DFT results

At the r²SCAN level, P2Rh5Y2 (P4/mmm, no. 123) shows a mean density of states in a window of roughly ±0.4 eV centred on E_F of 0.450 states/eV per atom. At the r2SCAN+rVV10 level, a Bi substitutional on Fe (BiFe) in Ba2FeO6W (Fm-3m, no. 225) (1 in 4) shows a total spin magnetic moment of the cell of 11 μB and a largest atomic spin magnetic moment of 3.584 μB. At the WC level, a (11-20)-cut slab of BGa4P4Sb (about 8 Å thick (on the ordered crystal's own axes), with As for the outermost P) shows a VBM depth below vacuum of 4.68 eV. At the HSE06 level, a neutral Rh vacancy (VRh) in AuCuRhZn (F-43m, no. 216) (32-atom cell, from the pure elements) (remark: doubtful: it includes the strain energy of another functional's geometry) shows an energy of formation of 0.96 eV. At the PBEsol level, Al8As2BiP5 (Pm, no. 6) shows a formation enthalpy of -0.42 eV/atom. At the PBEsol level, a neutral Au vacancy (VAu) (next to 8 Au, 4 Hf and 2 Zr) in Au2HfZr (P4mm, no. 99) (32-atom cell) shows a mean density of states in a window of roughly ±0.4 eV centred on E_F of 0.541 states/eV per atom. At the PBEsol level, the (111) surface of Ti2Co6B (Fm-3m) (8.4 Å film) shows a magnetization M of 0.37 μ_B/atom. At the r²SCAN level, the (100) surface of Ba2Sr2P2O (I4/mmm) (7.2 Å film) shows a surface energy of 0.91 J/m². At the PBEsol level, an Ag substitutional on Pd (AgPd) (site 2 of 2) in D022 Pd3Ta (I4/mmm, no. 139) (1 in 27) shows a mean density of states in a window of roughly ±0.4 eV centred on E_F of 0.396 states/eV per atom. At the r²SCAN level, Cu substituting for Au (site 1 of 2) in BaLaAu4 (I-4m2) (1 in 20) shows a mean density of states in a window of roughly ±0.4 eV centred on E_F of 0.503 states/eV per atom. At the PBEsol level, Ba3LaO4(100) surface (I4/mmm, no. 139) (5.4 Å film) shows a surface energy of 0.28 J/m². According to PBEsol, the (100) surface of Ti3Au4Al (I4/mmm) (8.8 Å film) has a work function of 4.25 eV.